## 4H-SiC (P63mc), Fe on C's site, 4H polytype, quasi-cubic (k) C site, charge +2, 2 unpaired electrons, Fe relaxed off the site, no free-carrier scattering, 1e20 defects/cm³, 300 K, relaxation-time approximation
HSE06 (partly with r2SCAN force constants) + T-matrix and Boltzmann transport results
remark: the same calculation in r2SCAN missed its lab check on dopants that give free carriers; the defect's scattering is probably a little low; leaves out scattering by the defect's spin or reorientation; may not be converged in the phonon mesh; from a small supercell, whose images affect the defect strongly
frequency at which the cumulative κ_L reaches 50% of its total: 2.3 THz
cutoff phonon mean free path for 50% accumulation of κ_lat: 2400 nm